DFT results

Q: What does r²SCAN give for CaAl2 [Fd-3m] (lattice fixed to that of CaPd2)?
A: The average nearest-neighbour interatomic distance is 2.872 angstrom and the ⟨d⟩ from the Al site to its 6 NNs is 2.715 angstrom.

Task: estimate the PBEsol result for ordered Ta0.25Nb0.75S2 [P2/m] (+1.5% (001) biaxial strain, out-of-plane dimension fixed).
Answer: average nearest-neighbour interatomic distance 2.428 angstrom, min. Nb–1NN distance 2.429 angstrom and distance from Nb to its farthest first-shell neighbor 2.539 angstrom

Task: estimate the PBEsol result for BaSr2Ti3O9 [P-3m1] (+2% biaxial strain in the (11-20) plane, other dimensions held).
Answer: average nearest-neighbour interatomic distance 2.140 angstrom, min. Sr–1NN distance 2.769 angstrom and distance from Sr to its farthest first-shell neighbor 2.843 angstrom

Task: estimate the LDA result for Cu3Sn [P-6m2] (lattice fixed to that of Au3Sn).
Answer: average nearest-neighbour interatomic distance 2.637 angstrom and ⟨d⟩ from the Cu site to its 12 NNs 2.906 angstrom

Task: estimate the r²SCAN result for HfNbW2Mo2 [Imm2] (lattice fixed to that of HfZrW2Mo2).
Answer: average nearest-neighbour interatomic distance 2.832 angstrom and ⟨d⟩ from the Nb site to its 16 NNs 3.183 angstrom

Task: estimate the r²SCAN result for a sheet of TiBr3.
Answer: average nearest-neighbour interatomic distance 2.583 angstrom, thickness between the outermost atoms 2.977 angstrom, unit cell dimension a 6.440 angstrom and ⟨d⟩ from the Br site to its 2 NNs 2.583 angstrom

Q: What does PBEsol give for Li4AgF5 [C2/m] (+1.5% (001) biaxial strain, out-of-plane dimension fixed)?
A: The average nearest-neighbour interatomic distance is 2.010 angstrom, the min. Li–1NN distance is 1.922 angstrom and the distance from Li to its farthest first-shell neighbor is 2.101 angstrom.

Q: What does PBE give for CoNi3Al4 [R3] (lattice fixed to that of CoNi3Si4)?
A: The average nearest-neighbour interatomic distance is 2.348 angstrom and the ⟨d⟩ from the Al site to its 13 NNs is 2.578 angstrom.

Q: What does PBEsol give for ordered Mg0.25Cd0.75S [R3m] (+2.4% strain along [0001], no Poisson relaxation)?
A: The average nearest-neighbour interatomic distance is 2.515 angstrom, the min. Mg–1NN distance is 2.475 angstrom and the distance from Mg to its farthest first-shell neighbor is 2.489 angstrom.

Task: estimate the PBE result for Sn3Se2Te [Immm] (lattice fixed to that of Pb3Se2Te).
Answer: average nearest-neighbour interatomic distance 3.112 angstrom and ⟨d⟩ from the Sn site to its 6 NNs 3.165 angstrom

Task: estimate the PBEsol result for BaCaTi2O6 [P4/mmm] (on the lattice of BaSrTi2O6).
Answer: average nearest-neighbour interatomic distance 2.111 angstrom and ⟨d⟩ from the Ca site to its 12 NNs 2.736 angstrom

Task: estimate the PBE result for a sheet of InGaSe3 (+1% uniaxial strain in its plane, at right angles to a shortest lattice vector).
Answer: average nearest-neighbour interatomic distance 2.525 angstrom, thickness between the outermost atoms 6.522 angstrom, min. Ga–1NN distance 2.361 angstrom, distance from Ga to its farthest first-shell neighbor 2.559 angstrom and in-plane lateral strain -0.325 %

Q: What does PBE+D3(BJ) give for MoSeS [C2/m] (+2% (100) biaxial strain, out-of-plane dimension fixed)?
A: The average nearest-neighbour interatomic distance is 2.454 angstrom, the min. Mo–1NN distance is 2.409 angstrom and the distance from Mo to its farthest first-shell neighbor is 2.546 angstrom.

Task: estimate the PBEsol result for In2PAs [P-4m2] (+2.4% biaxial strain in the (001) plane, other dimensions held).
Answer: average nearest-neighbour interatomic distance 2.619 angstrom, min. As–1NN distance 2.661 angstrom and distance from As to its farthest first-shell neighbor 2.661 angstrom

Task: estimate the PBE result for ordered W0.25Mo0.75N [P-6m2] ([11-20], [1-100] shear strain component = +3.38%).
Answer: average nearest-neighbour interatomic distance 2.151 angstrom, min. N–1NN distance 2.127 angstrom and distance from N to its farthest first-shell neighbor 2.263 angstrom

Task: estimate the LDA result for YGe2TaO6 [Fm-3m] (on the lattice of ScGe2TaO6).
Answer: average nearest-neighbour interatomic distance 2.089 angstrom and ⟨d⟩ from the Y site to its 6 NNs 2.051 angstrom

Q: What does PBEsol give for a two-dimensional structure of GeSe (uniaxially strained by +2.4% along a shortest lattice vector, transverse dimensions unchanged)?
A: The average nearest-neighbour interatomic distance is 2.500 angstrom, the thickness between the outermost atoms is 2.630 angstrom, the min. Ge–1NN distance is 2.500 angstrom and the distance from Ge to its farthest first-shell neighbor is 3.049 angstrom.

Task: estimate the r²SCAN result for PdAl [Pm-3m] (lattice fixed to that of PdIn).
Answer: average nearest-neighbour interatomic distance 2.833 angstrom and ⟨d⟩ from the Al site to its 8 NNs 2.833 angstrom

Q: What does PBE give for PtCrO2 [C2/m] (+3% strain along [001], no Poisson relaxation)?
A: The average nearest-neighbour interatomic distance is 2.019 angstrom, the min. Cr–1NN distance is 2.000 angstrom and the distance from Cr to its farthest first-shell neighbor is 2.005 angstrom.

Q: What does PBEsol give for ordered Si0.5Ge2.5N4 [Pm] (-1.5% strain along [010], no Poisson relaxation)?
A: The average nearest-neighbour interatomic distance is 1.796 angstrom, the min. Ge–1NN distance is 1.809 angstrom and the distance from Ge to its farthest first-shell neighbor is 1.867 angstrom.

Q: What does r²SCAN give for Pb3SSe2 [C2/m] (+3.6% (001) biaxial strain, out-of-plane dimension fixed)?
A: The average nearest-neighbour interatomic distance is 3.100 angstrom, the min. Se–1NN distance is 3.133 angstrom and the distance from Se to its farthest first-shell neighbor is 3.177 angstrom.

Q: What does PBE give for InGaO3 [Cm] (+2.25% shear strain between [010] and [100])?
A: The average nearest-neighbour interatomic distance is 1.977 angstrom, the min. Ga–1NN distance is 1.898 angstrom and the distance from Ga to its farthest first-shell neighbor is 2.125 angstrom.

Task: estimate the PBE result for Cr2P [I41/amd] (on the lattice of Mo2P).
Answer: average nearest-neighbour interatomic distance 2.329 angstrom and ⟨d⟩ from the Cr site to its 5 NNs 2.555 angstrom

Task: estimate the rev-vdW-DF2 result for FeCl2 [C2/m] (+1.5% strain along [010], no Poisson relaxation) (remark: not the ground state).
Answer: average nearest-neighbour interatomic distance 2.458 angstrom, min. Cl–1NN distance 2.458 angstrom and distance from Cl to its farthest first-shell neighbor 2.462 angstrom